DFT results

Formula, Symmetry, Case, Theory, Remark, Result
polar orthorhombic HfO2, "Pca21, orthorhombic", "interstitial iron atom, in the most stable geometry along its diffusion pathway", hybrid DFT (HSE06), a rival form or path lies close; not checked against measurements, "relaxation volume (charge +3, Fermi level at the valence band top) 17.1 Å³; relaxation volume (charge +3, Fermi level at the conduction band bottom) 21.3 Å³"
monoclinic ZrO2, "P21/c, monoclinic", "carbon substituting for oxygen neighboring nitrogen substituting for oxygen, ground-state structure at each charge state q", DD-r²SCAN, not checked against measurements, "relaxation volume (charge +1, Fermi level at the valence band top) 2.1 Å³; relaxation volume (charge +1, Fermi level at the conduction band bottom) 2.4 Å³; slope of the formation energy with tensile biaxial strain in the (001) plane (charge +1, Fermi level at the valence band top) 50 meV/%; slope of the formation energy with tensile strain under uniaxial stress along [100] (charge +1, Fermi level at the valence band top) -13 meV/%"
Si, -, "arsenic at a substitutional site neighboring a silicon vacancy, ground-state structure at each charge state q", DFT (r2SCAN), -, "relaxation volume (charge 0) -13.6 Å³; slope of the formation energy with tensile biaxial strain in the (001) plane (charge 0, minimum over orientations) 52 meV/%; slope of the formation energy with tensile biaxial strain in the (001) plane (charge 0, maximum over orientations) 208 meV/%; slope of the formation energy with tensile strain under uniaxial stress along [110] (charge 0, minimum over orientations) -4 meV/%; slope of the formation energy with tensile strain under uniaxial stress along [110] (charge 0, maximum over orientations) 199 meV/%"
4H-SiC, P63mc, "B on C's site next to interstitial O, in its lowest form at each charge", DD-r²SCAN, not checked against measurements, "relaxation volume (charge +1, Fermi level at the valence band top) 12.2 Å³; relaxation volume (charge +1, Fermi level at the conduction band bottom) 12.7 Å³; slope of the formation energy with tensile biaxial strain in the (001) plane (charge +1, Fermi level at the valence band top) -419 meV/%; slope of the formation energy with tensile strain under uniaxial stress along [100] (charge +1, Fermi level at the valence band top, minimum over orientations) -189 meV/%; slope of the formation energy with tensile strain under uniaxial stress along [100] (charge +1, Fermi level at the valence band top, maximum over orientations) -124 meV/%"
anatase TiO2, "I41/amd, tetragonal", "bismuth substituting for titanium, ground-state structure at each charge state q", DFT (r2SCAN), not checked against measurements, "relaxation volume (charge -1, Fermi level at the valence band top) 20.4 Å³; relaxation volume (charge -1, Fermi level at the conduction band bottom) 20.9 Å³; slope of the formation energy with tensile biaxial strain in the (001) plane (charge -1, Fermi level at the valence band top) -202 meV/%; slope of the formation energy with tensile strain under uniaxial stress along [100] (charge -1, Fermi level at the valence band top) -82 meV/%"
α-Al2O3, R-3c, "Au on Al's site, in its lowest form at each charge", DD-r²SCAN, not checked against measurements, relaxation volume (charge 0) 10.7 Å³
ZnGaInO4, "P2/m, monoclinic", "nitrogen substituting for oxygen neighboring a vacant indium site, cation-ordered supercell, global-minimum configuration found per charge state", DFT (r2SCAN), not checked against measurements, relaxation volume (charge 0) 5.8 Å³
ZrHfO4, "Pc, monoclinic", "interstitial zinc atom, alloy with ordered site occupancies, in the most stable geometry found along its diffusion pathway", hybrid DFT (HSE06), a rival form or path lies close; not checked against measurements, relaxation volume (charge 0) 12.0 Å³
C, Fd-3m, "Ti on C's site, in its lowest form at each charge", hybrid DFT (HSE06), -, "relaxation volume (charge -1, Fermi level at the valence band top) 12.4 Å³; relaxation volume (charge -1, Fermi level at the conduction band bottom) 11.5 Å³; slope of the formation energy with tensile biaxial strain in the (001) plane (charge -1, Fermi level at the valence band top, minimum over orientations) -673 meV/%; slope of the formation energy with tensile biaxial strain in the (001) plane (charge -1, Fermi level at the valence band top, maximum over orientations) -577 meV/%; slope of the formation energy with tensile strain under uniaxial stress along [110] (charge -1, Fermi level at the valence band top, minimum over orientations) -333 meV/%; slope of the formation energy with tensile strain under uniaxial stress along [110] (charge -1, Fermi level at the valence band top, maximum over orientations) -286 meV/%"
bixbyite In2O3, Ia-3, "Ti on In's site next to a vacancy of In, in its lowest form at each charge", DD-r²SCAN, not checked against measurements, "relaxation volume (charge -2, Fermi level at the valence band top) -1.4 Å³; relaxation volume (charge -2, Fermi level at the conduction band bottom) -12.8 Å³; slope of the formation energy with tensile biaxial strain in the (001) plane (charge -2, Fermi level at the valence band top, minimum over orientations) -36 meV/%; slope of the formation energy with tensile biaxial strain in the (001) plane (charge -2, Fermi level at the valence band top, maximum over orientations) 53 meV/%; slope of the formation energy with tensile strain under uniaxial stress along [110] (charge -2, Fermi level at the valence band top, minimum over orientations) -27 meV/%; slope of the formation energy with tensile strain under uniaxial stress along [110] (charge -2, Fermi level at the valence band top, maximum over orientations) 45 meV/%"
wurtzite AlN, P63mc, "B on Al's site next to a vacancy of Al, in its lowest form at each charge", DFT (r2SCAN), not checked against measurements, "relaxation volume (charge -3, Fermi level at the valence band top) -3.3 Å³; relaxation volume (charge -3, Fermi level at the conduction band bottom) -23.6 Å³; slope of the formation energy with tensile biaxial strain in the (001) plane (charge -3, Fermi level at the valence band top) -342 meV/%; slope of the formation energy with tensile strain under uniaxial stress along [100] (charge -3, Fermi level at the valence band top, minimum over orientations) -162 meV/%; slope of the formation energy with tensile strain under uniaxial stress along [100] (charge -3, Fermi level at the valence band top, maximum over orientations) -95 meV/%"
low quartz (SiO2), -, "rhenium substituting for silicon, ground-state structure at each charge state q", hybrid DFT (HSE06), not checked against measurements, relaxation volume (charge 0) 13.3 Å³